Simulation summary

Q: What does DFT (r2SCAN) give for rhombohedral BaC₂O₆Rb₂ [R-3m, rhombohedral]?
A: The m_e* (∥ ab) is 0.62 m_e and the conduction-band effective mass along c is 1.2 m_e.

Q: What does r2SCAN+rVV10 give for Sr4BiNTe [I4mm]?
A: The m_e* (∥ ab) is 0.25 m_e and the conduction-band effective mass along c is 0.96 m_e.

Task: estimate the r2SCAN+rVV10 result for rhombohedral BiFrTe₂ [R-3m, rhombohedral].
Answer: m_e* (∥ ab) 0.13 m_e and conduction-band effective mass along c 0.96 m_e

Task: estimate the DFT (r2SCAN) result for monoclinic LiRbS₃Ti [C2/c, monoclinic].
Answer: electron effective mass along an axis tilted 20 degrees from [101] 0.55 m_e, electron effective mass along an axis tilted 18 degrees from [10−1] 1.1 m_e and m_e* along b 38 m_e

Q: What does r2SCAN+U give for Bi17W3O33 [P1]?
A: The electron effective mass along an axis tilted 22 degrees from [10−1] is 1.3 m_e, the electron effective mass along an axis tilted 24 degrees from [111] is 2.3 m_e and the electron effective mass along an axis tilted 12 degrees from [1−11] is 4.5 m_e.

Task: estimate the r2SCAN+U result for monoclinic Ag₂FeO₆Sb [P2₁/c, monoclinic].
Answer: m_e* along b 2.4 m_e and electron effective mass at 5° from the c axis 8.2 m_e

Task: estimate the DFT (r2SCAN) result for monoclinic F₈ThZr [P2₁/c, monoclinic].
Answer: m_e* along b 3.3 m_e

Task: estimate the r2SCAN+U result for monoclinic Li₃O₈Ti₃V [C2/m, monoclinic].
Answer: electron mass 5° off the a-axis 1.4 m_e, m_e* along b 3.2 m_e and electron effective mass at 5° from the normal to the ab plane 5.9 m_e

Q: What does DFT (r2SCAN) give for Na3YSc2S6 [C2/m]?
A: The m_e* along b is 0.61 m_e, the electron mass 7° off the a-axis is 0.66 m_e and the electron effective mass at 7° from the normal to the ab plane is 1.0 m_e.

Task: estimate the r2SCAN+rVV10 result for Pb2CdBr6 [P-3].
Answer: m_e* (∥ ab) 0.75 m_e and conduction-band effective mass along c 0.86 m_e

Task: estimate the DFT (r2SCAN) result for KMgIrH6 [P312].
Answer: m_e* (∥ ab) 1.2 m_e and conduction-band effective mass along c 0.80 m_e

Q: What does DFT (r2SCAN) give for RbLi(NO3)2 [C2/c]?
A: The m_e* along b is 2.8 m_e, the electron effective mass along an axis tilted 21 degrees from [101] is 3.0 m_e and the electron effective mass along an axis tilted 4 degrees from [10−1] is 9.3 m_e.

Q: What does r2SCAN+rVV10 give for triclinic C₄₂H₃₀N₂O₂ [P-1, triclinic]?
A: The electron effective mass m_e* (12° off the b-axis) is 2.1 m_e and the electron effective mass at 13° from the normal to the bc plane is 5.6 m_e.

Task: estimate the r2SCAN+rVV10 result for orthorhombic BaPdSe₄Y₂ [Cmcm, orthorhombic].
Answer: electron effective mass m_e* along the a direction 0.37 m_e, m_e* along b 1.3 m_e and conduction-band effective mass along c 2.0 m_e

Task: estimate the r2SCAN+U result for MgFeTiO4 [P41].
Answer: m_e* (∥ ab) 3.5 m_e and conduction-band effective mass along c 12 m_e

Q: What does r2SCAN+U give for Rb2VO(P2O7) [P212121]?
A: The m_e* along b is 42 m_e.

Task: estimate the DFT (r2SCAN) result for tetragonal La₄O₇S₃Si₂ [I4₁/amd, tetragonal].
Answer: m_e* (∥ ab) 6.4 m_e and conduction-band effective mass along c 2.7 m_e

Q: What does r2SCAN+U give for tetragonal F₅FeNaORb₂ [I4mm, tetragonal]?
A: The m_e* (∥ ab) is 6.6 m_e and the conduction-band effective mass along c is 2.6 m_e.

Q: What does DFT (r2SCAN) give for AcH(CN2) [P21/m]?
A: The m_e* along b is 0.89 m_e, the electron effective mass at 15° from the c axis is 0.93 m_e and the electron effective mass at 15° from the normal to the bc plane is 1.7 m_e.

Task: estimate the DFT (r2SCAN) result for trigonal O₈P₂Rb₂Sn [P-3, trigonal].
Answer: m_e* (∥ ab) 0.60 m_e and conduction-band effective mass along c 0.64 m_e

Task: estimate the r2SCAN+rVV10 result for BaCaCdAs2 [Cmc21].
Answer: electron effective mass m_e* along the a direction 0.16 m_e, conduction-band effective mass along c 0.82 m_e and m_e* along b 1.1 m_e

Task: estimate the r2SCAN+U result for rhombohedral As₂BaNi₂O₈ [R-3, rhombohedral].
Answer: m_e* (∥ ab) 0.41 m_e and conduction-band effective mass along c 0.51 m_e

Q: What does r2SCAN+rVV10 give for rhombohedral AgBr₆Pb₂Rb [R3, rhombohedral]?
A: The m_e* (∥ ab) is 0.76 m_e and the conduction-band effective mass along c is 0.65 m_e.

Q: What does r2SCAN+rVV10 give for Bi2Sn3Se6 [R-3m]?
A: The m_e* (∥ ab) is 0.16 m_e and the conduction-band effective mass along c is 1.2 m_e.

Task: estimate the DFT (r2SCAN) result for monoclinic Cr₄Ga₃N₃Y₂ [C2/c, monoclinic].
Answer: conduction-band effective mass along c 0.83 m_e, electron effective mass perpendicular to the bc plane 1.6 m_e and m_e* along b 1.6 m_e

Q: What does DFT (r2SCAN) give for trigonal H₆K₂LiRh [P-3m1, trigonal]?
A: The m_e* (∥ ab) is 0.93 m_e and the conduction-band effective mass along c is 0.71 m_e.

Q: What does DFT (r2SCAN) give for boralsilite (Al₁₆B₆O₃₇Si₂)?
A: The electron mass 2° off the a-axis is 0.52 m_e, the m_e* along b is 0.53 m_e and the electron effective mass at 2° from the normal to the ab plane is 0.70 m_e.

Q: What does r2SCAN+rVV10 give for orthorhombic Bi₂Cs₂InRb [Ibam, orthorhombic]?
A: The electron effective mass m_e* along the a direction is 0.12 m_e, the conduction-band effective mass along c is 0.12 m_e and the m_e* along b is 0.16 m_e.

Task: estimate the r2SCAN+rVV10 result for triclinic AgCl₈Li₂Th [P-1, triclinic].
Answer: electron effective mass along an axis tilted 7 degrees from [1−10] 5.3 m_e, electron effective mass along an axis tilted 15 degrees from [11−1] 8.8 m_e and electron effective mass along an axis tilted 3 degrees from [111] 42 m_e

Q: What does DFT (r2SCAN) give for orthorhombic AsDyTe [Pnma, orthorhombic]?
A: The m_e* along b is 0.19 m_e, the conduction-band effective mass along c is 0.19 m_e and the electron effective mass m_e* along the a direction is 0.23 m_e.

Q: What does DFT (r2SCAN) give for monoclinic CaGe₂HfO₇ [C2, monoclinic]?
A: The electron effective mass at 22° from the c axis is 0.42 m_e, the electron effective mass along an axis tilted 5 degrees from [101] is 0.48 m_e and the m_e* along b is 0.52 m_e.

Q: What does r2SCAN+rVV10 give for trigonal Br₆GeRbSc [P312, trigonal]?
A: The m_e* (∥ ab) is 36 m_e and the conduction-band effective mass along c is 43 m_e.